Simulation summary

Task: estimate the RPBE on r2SCAN geometries result for interstitial Ir in amorphous Ru46W28N26 (relaxed from the largest voids, mean over sites) (remark: the same calculation in r2SCAN missed its lab check; a learned potential made the glass; some hops don't start from their lowest state; single hops understate the barrier to diffusion).
Answer: smallest single-jump activation barrier 1.14 eV and transition-state solution energy for the easiest hop, relative to bulk iridium 2.20 eV

Q: What does r2SCAN+rVV10 give for single Cr atom on freestanding pristine monolayer HfS2 in the 1T phase (remark: this method missed its lab check)?
A: The binding energy at the most stable site, relative to the free atom (positive = bound) is 2.39 eV and the adsorption energy at the most stable site relative to bulk Cr, negative if more stable than the bulk is 1.35 eV.

Q: What does r²SCAN give for a Ga atom (bonded to 4 O; to 5 O without the defect; 3.43 Å from the defect) at an O vacancy holding one H (charge +1; as H on metal; the missing O was bonded to 1 In, 1 Ga and 1 Zn; nearest metals In at 1.7 Å, Ga at 2.1 Å, Zn at 2.2 Å, Zn at 2.8 Å and Ga at 3.0 Å) in a-InGaZnO4 cooled at a rate of 3 × 10¹² K/s (remark: such values missed their lab check; a learned potential made the glass)?
A: The ⁷¹Ga quadrupolar coupling constant C_Q is -10.8 MHz and the asymmetry parameter of the nuclear quadrupole interaction is 0.29.

Q: What does ωB97M-V//ωB97X-D3(BJ) give for the gas-phase dissociation HiPr-amd⁺ → (CH3)2CHNHC(CH3)NC(CH3)2 + H⁺ (parent molecule: N,N'-diisopropylacetamidine) (remark: not checked against measurements)?
A: The ΔE_diss(0 K) is 9.55 eV.

Q: What does GGA-PBEsol give for wurtzite GaN with zirconium substituted on 12.5% of cation sites and a compensating cation-vacancy concentration of 4.17% of cation sites (stress-free, one quasi-random Ga40Zr6N48 cell, single domain) (remark: not checked against measurements)?
A: The elastic modulus C11 is 284 GPa, the elastic modulus C12 is 125 GPa, the elastic modulus C13 is 97 GPa, the elastic modulus C33 is 264 GPa and the elastic modulus C44 is 77 GPa.

Task: estimate the PBEsol ΔSCF on r2SCAN+rVV10 geometries result for a surface Hf atom (bonded to 6 O, and to O of the adsorbate; 1.1 Å below the adsorbate-free surface's top heavy atom) beside reacted acetylacetone (enol) (split into C5H7O2 (on Hf) and H (on O)) on pristine monoclinic HfO2(001) (coverage 0.95 per nm²) (remark: its lab check passed, but had no case like this; the surface is metastable, as it has a lower form; other products may be lower; less sure for a transition metal in a compound).
Answer: Hf 4f7/2 binding energy shift relative to the substrate peak -0.04 eV

Task: estimate the transition-state theory on r2SCAN+rVV10 result for the reaction Si-N + H2S → Si-SH + H-N of one molecule with one Si-N bond in amorphous Si36N22C28H54 (SiCN:H, [H] = 39 at.%) (at one 1.81 Å bond picked as typical, with the attacked Si bonded to 1 H, 1 N and 2 C, and the leaving N to 3 Si at angles of 109° and 123° to the bond) (remark: not checked against measurements; the glass is a bond-switching model; may be several orders of magnitude too high; no tunnelling or back reaction).
Answer: base-10 logarithm of the unimolecular rate constant in s⁻¹ for reaction of the pre-reactive complex at 25 °C -7.2

Q: What does r²SCAN give for an extra Al atom in amorphous SiO2 of low density (mean over cells' lowest sites) (remark: not checked against measurements; the glass is a bond-switching model; charge or spin leaves the guest in some cells)?
A: The E(2+/1+) - E_VBM is 1.40 eV.

Q: What does transition-state theory on r2SCAN+rVV10 (no better than guessing on published processes) give for the initial uptake of MoCl5 after the inhibitor 2,2,6,6-tetramethyl-3,5-heptanedione (enol) (100 Pa; a layer with a one-molecule gap in each cell wherever it stays) on bare W(110) versus amorphous Si3N4 with surface densities of 4.3 nm⁻² NH2 and 4.3 nm⁻² NH (precursor at 10 Pa) (remark: this method missed its lab check on sticking probabilities; first steps on ideal surfaces, not a film's selectivity; one patch of a glass that a learned potential made; the slab has a lower form; this approach missed its lab check on selectivity; uptake on Si3N4 may be too high; uptake on W(110) may be too high)?
A: The log10 of the relative uptake rate on W(110) versus Si3N4 at 250 °C is 0.0, the log10 of the relative uptake rate on W(110) versus Si3N4 at 400 °C is 0.1 and the log10 of the relative uptake rate on W(110) versus Si3N4 at 550 °C is 0.5.

Task: estimate the LAK ΔSCF on r2SCAN geometries result for the metal atom (of those within 4 Å) whose 1s level changes most at interstitial H (charge +1) in amorphous oxide of In and Zn in the atomic ratio 2:1 (remark: not checked against measurements; a learned potential made the glass; without the cell's charged background, about 0.2 eV higher per unit of positive charge; some sites include a lasting rearrangement of the glass).
Answer: mean shift in In 3d core-electron binding energy (ΔCEBE) across 4 sites where the atom is indium, measured from that element's average in the defect-free film -0.03 eV, min. ΔBE(In 3d) (4 In sites, vs. mean In BE of the defect-free film) -0.23 eV, In 3d core-level shift (CLS) from the mean In 3d BE of the defect-free film, maximum across the 4 sites that are In 0.18 eV, mean shift in Zn 2p core-electron binding energy (ΔCEBE) across 4 sites where the atom is zinc, measured from that element's average in the defect-free film 0.27 eV, min. ΔBE(Zn 2p) (4 Zn sites, vs. mean Zn BE of the defect-free film) -0.04 eV and Zn 2p core-level shift (CLS) from the mean Zn 2p BE of the defect-free film, maximum across the 4 sites that are Zn 0.47 eV

Task: estimate the a collision-limit estimate on PBE0-D3(BJ) with Lindemann falloff result for the gas-phase reaction SiH3Br → SiH3 + Br (remark: not checked against measurements).
Answer: common logarithm of an upper bound to k in s⁻¹ at 300 °C, N2 bath gas at 100 Pa -20.2

Task: estimate the r2SCAN + Landauer transport result for Sc at the Σ11 (113)[1-10] symmetric tilt grain boundary in fcc Ir (substituting for Ir, 2.72 solute atoms per nm²) (remark: this method missed its lab check on pure metals' clean boundaries; may not be converged).
Answer: solute-induced increase in specific grain boundary resistance 0.256 fΩ m², resistance–area product (RA) 0.541 fΩ m², mean electron reflectance 52.4 % and area-normalized Landauer conductance 0.9695 ×10¹⁵ S/m²